DFT results

Within DFT-PBEsol, Co₂Pd₂Pt₃ (No. 12) (spin polarization neglected) is found to have a lattice constant a of 8.375 Å, a lattice constant b of 3.794 Å, a lattice constant c of 6.051 Å, a density of 16.02 g/cm³ and a mean distance to the nearest neighbour of 2.584 Å. Within r2SCAN+rVV10, AgBrOPb (No. 129) is found to have a lattice constant a of 3.914 Å, a lattice constant c of 13.80 Å, a density of 6.457 g/cm³ and a mean distance to the nearest neighbour of 2.545 Å. In3Al2GaN5As (Cm) (-1.5% uniaxial strain along [010]) was studied in DFT-r2SCAN, where its lattice constant a equals 13.10 Å, its lattice constant b equals 3.353 Å, its lattice constant c equals 8.349 Å, its density equals 5.799 g/cm³, its mean distance to the nearest neighbour equals 2.034 Å and its shortest distance from Ga to its first shell of neighbours equals 2.025 Å. BGaIn₂NP₃ (No. 1) was studied in DFT-HSE06, where its lattice constant a equals 5.275 Å, its lattice constant b equals 5.292 Å, its lattice constant c equals 6.124 Å, its density equals 4.965 g/cm³, its mean distance to the nearest neighbour equals 1.960 Å and its shortest distance from In to its first shell of neighbours equals 2.211 Å. In3AlGaP2As3 (Pm) (-0.8% uniaxial strain along [001]) was studied in DFT-HSE06, where its lattice constant a equals 7.168 Å, its lattice constant b equals 4.146 Å, its lattice constant c equals 16.98 Å, its density equals 4.837 g/cm³, its mean distance to the nearest neighbour equals 2.493 Å and its shortest distance from Al to its first shell of neighbours equals 2.435 Å. UFeGa5 (P4/mmm) (+3% uniaxial strain along [110]) was studied in DFT-PBEsol (remark: doubtful), where its lattice constant a equals 4.252 Å, its lattice constant c equals 6.534 Å, its density equals 9.038 g/cm³, its mean distance to the nearest neighbour equals 2.600 Å, its shortest distance from Fe to its first shell of neighbours equals 2.469 Å and its longest distance from Fe to its first shell of neighbours equals 2.469 Å. Experiment gives unstrained UFeGa5 (HoGa5Co type, P4/mmm) a = 4.261, c = 6.734 Å. Bi₃S₃Sb (No. 11) was studied in DFT-r2SCAN, where its lattice constant a equals 8.872 Å, its lattice constant b equals 4.160 Å, its lattice constant c equals 12.01 Å, its density equals 6.346 g/cm³, its mean distance to the nearest neighbour equals 2.717 Å and its β of the conventional cell equals 93.67 °. Within DFT-HSE06, Ba₂BiLi₂Sb (No. 74) is found to have a lattice constant a of 7.051 Å, a lattice constant b of 7.050 Å, a lattice constant c of 15.30 Å, a density of 5.409 g/cm³, a mean distance to the nearest neighbour of 3.117 Å and a shortest distance from Bi to its first shell of neighbours of 2.992 Å. NaLaRu2O6 (P4/mmm) was studied in DFT-r2SCAN, where its lattice constant a equals 3.914 Å, its lattice constant c equals 7.860 Å, its density equals 6.346 g/cm³ and its mean distance to the nearest neighbour equals 2.104 Å. AsGa₂In₃Sb₄ (No. 160) was studied in DFT-r2SCAN, where its lattice constant a equals 4.455 Å, its lattice constant c equals 54.67 Å, its density equals 5.546 g/cm³, its mean distance to the nearest neighbour equals 2.668 Å, its shortest distance from As to its first shell of neighbours equals 2.463 Å and its longest distance from As to its first shell of neighbours equals 2.700 Å. Within r2SCAN+rVV10, laitakarite (Bi4Se3) (R-3m) is found to have a lattice constant a of 4.276 Å, a lattice constant c of 40.76 Å, a density of 8.282 g/cm³ and a mean distance to the nearest neighbour of 2.952 Å. When it is measured, a = 4.27, c = 40 Å (hexagonal axes, R-3m, single crystal, X-ray diffraction). Within HSE06+D3, C2H6N10S2 (P-1) (-1% biaxial strain in the (001) plane) is found to have a lattice constant a of 5.383 Å, a lattice constant b of 5.766 Å, a lattice constant c of 7.161 Å, a density of 1.849 g/cm³, a mean distance to the nearest neighbour of 1.249 Å and a shortest distance from C to its first shell of neighbours of 1.326 Å.